Computed values

r2SCAN gives a monoclinic Pb2HgBr4(110) slab in C2/m, No. 12 (film thickness 12.7 Å) a mean distance to the closest neighbouring atom of 2.949 Å, a slab thickness d between the centres of the outermost atoms of 11.67 Å and a smallest interatomic separation of 2.826 Å.
PBEsol+D3 predicts that a rhombohedral Sr2NH(11-20) slab in R-3m, No. 166 (film thickness 13.2 Å) has an ionization potential of 1.7 eV.